DFT results

cubic ZnS, Ag$_{Zn}$-V$_{S}$, charge +1, atom: Ag with 3 S at 2.42 Å, part of the defect; HSE06 ΔSCF on r²SCAN geometries (remark: such values missed their lab check, which had only other elements); core-level Ag 3d binding-energy shift (relative to Ag on Zn's site at charge -1): 1.34 eV